Formula & System & Method & Result \\
\hline
gaseous HfCl4(thf)⁻ & doublet, anion of: tetrachloro(tetrahydrofuran)hafnium & ωB97X-D3(BJ) & shortest Hf-Cl distance (center to ligand) 2.420 Å; longest Hf-Cl distance (center to ligand) 2.475 Å; Hf-O distance 2.361 Å; smallest Cl-Hf-Cl angle 93 degrees; largest Cl-Hf-Cl angle 149 degrees; smallest Cl-Hf-O angle 78 degrees \\
gaseous HfCl3(acac) & acac: acetylacetonato & PBE0-D3(BJ) & shortest Hf-Cl distance (centre to ligand) 2.334 Å; longest Hf-Cl distance (centre to ligand) 2.358 Å; shortest Hf-O distance (centre to ligand) 2.047 Å; longest Hf-O distance (centre to ligand) 2.115 Å; intrinsic atomic orbital charge on the central Hf 1.37 e; Bader charge on the central Hf 2.57 e \\
gaseous HfCl2(OMe)2⁻ & doublet, anion of: dichlorodimethoxohafnium & ωB97X-D3(BJ) & shortest Hf-Cl distance (center to ligand) 2.457 Å; longest Hf-Cl distance (center to ligand) 2.490 Å; Hf-O distance (center to ligand) 1.977 Å; Cl-Hf-Cl angle 160 degrees; smallest Cl-Hf-O angle 88 degrees; largest Cl-Hf-O angle 97 degrees \\
gaseous HfCl4(CO) & - & PBE0-D3(BJ) & shortest Hf-Cl distance (centre to ligand) 2.313 Å; longest Hf-Cl distance (centre to ligand) 2.329 Å; Hf-C distance (centre to ligand) 2.542 Å; intrinsic atomic orbital charge on the central Hf 1.16 e; Bader charge on the central Hf 2.45 e \\
gaseous HfCl4(OMe2) & name: tetrachloro(dimethyl ether)hafnium & ωB97X-D3(BJ) & shortest Hf-Cl distance (center to ligand) 2.334 Å; longest Hf-Cl distance (center to ligand) 2.361 Å; Hf-O distance 2.343 Å; smallest Cl-Hf-Cl angle 96 degrees; largest Cl-Hf-Cl angle 120 degrees; smallest Cl-Hf-O angle 80 degrees \\
gaseous HfCl3(NHtBu)⁺ & doublet, cation of: (tert-butylamido)trichlorohafnium & ωB97X-D3(BJ) & shortest Hf-Cl distance (center to ligand) 2.283 Å; longest Hf-Cl distance (center to ligand) 2.294 Å; Hf-N distance 2.207 Å; smallest Cl-Hf-Cl angle 112 degrees; largest Cl-Hf-Cl angle 115 degrees; smallest Cl-Hf-N angle 100 degrees \\
gaseous HfCl3(OAc) & - & PBE0-D3(BJ) & shortest Hf-Cl distance (centre to ligand) 2.314 Å; longest Hf-Cl distance (centre to ligand) 2.329 Å; shortest Hf-O distance (centre to ligand) 2.133 Å; longest Hf-O distance (centre to ligand) 2.195 Å; intrinsic atomic orbital charge on the central Hf 1.39 e; Bader charge on the central Hf 2.54 e \\
gaseous HfCl4(py) & py: pyridine & PBE0-D3(BJ) & shortest Hf-Cl distance (centre to ligand) 2.336 Å; longest Hf-Cl distance (centre to ligand) 2.346 Å; Hf-N distance (centre to ligand) 2.424 Å; intrinsic atomic orbital charge on the central Hf 1.23 e; Bader charge on the central Hf 2.48 e \\
gaseous HfCl3(StBu) & name: (tert-butanethiolato)trichlorohafnium & ωB97X-D3(BJ) & shortest Hf-Cl distance (center to ligand) 2.316 Å; longest Hf-Cl distance (center to ligand) 2.334 Å; Hf-S distance 2.385 Å; smallest Cl-Hf-Cl angle 109 degrees; largest Cl-Hf-Cl angle 111 degrees; smallest Cl-Hf-S angle 103 degrees \\
gaseous HfCl3(NSi2H6) & NSi2H6: disilylamido & PBE0-D3(BJ) & shortest Hf-Cl distance (centre to ligand) 2.314 Å; longest Hf-Cl distance (centre to ligand) 2.325 Å; Hf-N distance (centre to ligand) 1.996 Å; intrinsic atomic orbital charge on the central Hf 1.27 e; Bader charge on the central Hf 2.44 e \\
gaseous HfCl4(PMe3)⁺ & doublet, cation of: tetrachloro(trimethylphosphine)hafnium & ωB97X-D3(BJ) & shortest Hf-Cl distance (center to ligand) 2.289 Å; longest Hf-Cl distance (center to ligand) 2.328 Å; Hf-P distance 3.358 Å; smallest Cl-Hf-Cl angle 107 degrees; largest Cl-Hf-Cl angle 111 degrees; smallest Cl-Hf-P angle 68 degrees \\